LDA run on langasite-type Ba3Ga3Si2NbO14, hydrogen at the oxygen position (HO) (site 1 of 3), 7.14% H (remark: doubtful) finished: net spin moment of the cell = 0.056 μB, largest spin moment on one atom = 0.042 μB
PBEsol run on Nb2Rh2InSb [I-42d], neutral rhodium on the indium site (RhIn), 24-atom cell (remark: doubtful: the moment doesn't fit the electron count, so bands are partly filled on this k-mesh) finished: net spin moment of the cell = 0.969 μB, largest spin moment on one atom = 0.311 μB